hydroxyl-terminated hexagonal La2O3(0001) with a surface OH density of 10.0 nm⁻², band of the bend of OH bonded to three La (mixed with the Hf-O stretch of O bonded to Hf and three La; skeletal bend at La bonded to eight O; the 2nd highest in wavenumber of 3 such; one mode per cell) at the reacting site after the step O-HfCl3* + H2O → O-HfCl2(OH)* + HCl (earlier: HfCl4 binds at O-H and loses Cl as HCl), 1.2 nm² surface cell
functional: GGA-PBEsol
remark: such values missed their lab check in r2SCAN+rVV10; one of several forms of this termination; the product may have lower forms; less sure, as it couples to atoms that were held
harmonic wavenumber: 638 cm-1